We ran PET-OMat-S (machine-learned potential) on neutral P on the In site (P_In) (site 6 of 7) in In7P3AsSb3 in #8 (42-atom cell, from the pure elements) and found that its defect formation energy is 1.85 eV. When a neutral vacant Rh site (Va_Rh) (site 2 of 3) in intermetallic W3Rh5 in #38 (32-atom cell, W-rich) is calculated with r²SCAN, the defect formation energy is 2.62 eV. We ran r2SCAN+rVV10 on a neutral Cr vacancy in CrRu5Si4 in P4/mmm (40-atom cell, from the pure elements) (remark: not the ground state; doubtful: it includes the strain energy of another functional's geometry) and found that its defect formation energy is 1.61 eV. We ran HSE06 on a neutral vacant B site (Va_B) in KB2TaO6 in #31 (40-atom cell, from the pure elements) (remark: doubtful: it includes the strain energy of another functional's geometry) and found that its defect formation energy is 9.46 eV. We ran PET-OMat-S (machine-learned potential) on a neutral Co-on-Ge antisite in Fe12CoGe3 in Pm-3m (32-atom cell, from the pure elements) and found that its defect formation energy is 0.13 eV. We ran GGA-PBEsol on a neutral vacant Ni site (Va_Ni) in intermetallic Y3Ni2Zn in #123 (24-atom cell, from the pure elements) and found that its defect formation energy is 1.10 eV. When a neutral As-on-S antisite (site 2 of 2) in Sc4SiAsS2 in P2/m (32-atom cell, from the pure elements) is calculated with LDA (remark: doubtful: it includes the strain energy of another functional's geometry), the defect formation energy is 1.33 eV. We ran r²SCAN on a neutral Sb interstitial (Sb_i) in In2Ga3AlSb6 (indium gallium aluminum antimonide) in #6 (24-atom cell, from the pure elements) and found that its defect formation energy is 3.33 eV. When a neutral vacant Cu site (Va_Cu) (16-fold site) in intermetallic Cu5Sn in #216 (24-atom cell, Cu-rich) is calculated with r²SCAN, the defect formation energy is 0.42 eV. When a neutral O interstitial in Y2Zn5Si in P21/m (32-atom cell, from the pure elements) is calculated with r²SCAN, the defect formation energy is -3.50 eV. When a neutral Nb-on-Cr antisite in Nb2CrMn in Fm-3m (32-atom cell, from the pure elements) is calculated with GGA-PBEsol, the defect formation energy is 0.50 eV. When a neutral vacant vanadium site (Va_V) (next to 4 Cr and 4 Mo) in intermetallic V4MoCr3 in #47 (32-atom cell, from the pure elements) is calculated with TM (remark: doubtful: it includes the strain energy of another functional's geometry), the defect formation energy is 3.77 eV. When a neutral vacant N site (Va_N) (site 1 of 2) in Zr3N2 (zirconium nitride) in #160 (35-atom cell, N-rich) is calculated with GGA-PBEsol, the defect formation energy is 3.25 eV. When a neutral vacant Hf site (Va_Hf) (next to 3 C and 1 N) in Hf8C3N2 in #12 (26-atom cell, from the pure elements) is calculated with SCAN+rVV10 (remark: doubtful: it includes the strain energy of another functional's geometry), the defect formation energy is 5.23 eV. When a neutral Cu interstitial (Cu_i) in intermetallic Ca4Cu3Zn in #25 (32-atom cell, from the pure elements) is calculated with rev-vdW-DF2 (remark: doubtful: it includes the strain energy of another functional's geometry), the defect formation energy is 0.70 eV. When a neutral V interstitial in KVS2O8 in R-3 (36-atom cell, from the pure elements) is calculated with GGA-PBEsol, the defect formation energy is 2.32 eV. We ran GGA-PBEsol on neutral Ga on the Co site (Ga_Co) in intermetallic Mg2Co3Ga in #166 (24-atom cell, from the pure elements) and found that its defect formation energy is -0.58 eV. We ran GGA-PBEsol on neutral Se on the P site (Se_P) in Zn4P6N12Se in #217 (46-atom cell, from the pure elements) and found that its defect formation energy is 7.27 eV. We ran HSE06 on a neutral As vacancy (site 2 of 4) in Ga6NAs4Sb in Cm (36-atom cell, from the pure elements) (remark: doubtful: it includes the strain energy of another functional's geometry) and found that its defect formation energy is 1.81 eV. When a neutral vacant Nb site (Va_Nb) (site 1 of 2) in Ti2TaNbC2 (titanium tantalum niobium carbide) in #156 (48-atom cell, from the pure elements) is calculated with r²SCAN, the defect formation energy is 5.31 eV. When a neutral Au-on-Cu antisite in Mg3Y3AuCu2 in P31m (27-atom cell, from the pure elements) is calculated with MACE-MPA-0 (machine-learned potential), the defect formation energy is -1.44 eV. We ran MS0 on a neutral vacant Si site (Va_Si) in YAuSi (yttrium gold silicide) in #186 (24-atom cell, from the pure elements) and found that its defect formation energy is 1.80 eV. When a neutral Rb interstitial (Rb_i) in Rb3PtH5 (rubidium platinum hydride) in #127 (36-atom cell, from the pure elements) is calculated with r2SCAN+D3(BJ)-ATM (remark: doubtful: it includes the strain energy of another functional's geometry), the defect formation energy is 1.55 eV. When a neutral K interstitial (K_i) in Cu2K4AsSb in #38 (32-atom cell, from the pure elements) is calculated with GGA-PBEsol, the defect formation energy is 1.75 eV. We ran r²SCAN on a neutral vacant Cu site (Va_Cu) in intermetallic Au5Ag2Cu in #12 (32-atom cell, from the pure elements) and found that its defect formation energy is 0.34 eV. We ran rVV10 on a neutral Ga vacancy (site 2 of 3) in Ga3AlSe4 in P63mc (48-atom cell, from the pure elements) and found that its defect formation energy is 2.56 eV. We ran MACE-MPA-0 (machine-learned potential) on a neutral vacant C site (Va_C) in a sheet of CuNiC4N4 (20-atom cell, from the pure elements) and found that its defect formation energy is 2.27 eV. When a neutral Te vacancy (site 5 of 9) in Zn10STe9 in P1 (40-atom cell, from the pure elements) is calculated with optB86b-vdW (remark: doubtful: it includes the strain energy of another functional's geometry), the defect formation energy is 2.80 eV. We ran rVV10 on neutral Ga on the In site (Ga_In) (site 5 of 5) in Ga3In5Te2Se6 in #156 (48-atom cell, from the pure elements) and found that its defect formation energy is -0.08 eV. We ran PET-OMat-S (machine-learned potential) on a neutral Si vacancy in LaAl2Si2 in P-3m1 (45-atom cell, from the pure elements) and found that its defect formation energy is 1.61 eV. When neutral Al on the Ga site (Al_Ga) (site 4 of 5) in AlGa5P2As4 in #25 (24-atom cell, from the pure elements) is calculated with GGA-PBEsol, the defect formation energy is -0.29 eV. When a neutral In-on-Ag antisite (next to 12 Ag) in Au3Ag5In4 in P3m1 (48-atom cell, from the pure elements) is calculated with GGA-PBEsol, the defect formation energy is -0.45 eV.